Simulation summary

We ran HSE06 on Bi on Ge's site next to a vacancy of Ge in diamond-cubic Ge (space group Fd-3m) (at the measured lattice, charge -2, spin 1/2, about Cs symmetry, nucleus: Ge with 4 Ge at 2.45 to 2.46 Å, 4.26 Å from the atom with the most spin, mean of 2 alike) (remark: probably depends on the cell's size; sensitive to the k-mesh; the isotropic part lacks core polarization) and found that its ⁷³Ge hyperfine principal value A1 (ordered by increasing magnitude) is -2.78 MHz, its principal HFCC A(⁷³Ge), intermediate in magnitude is -2.84 MHz and its ⁷³Ge principal hyperfine coupling constant (largest in magnitude) is -6.13 MHz.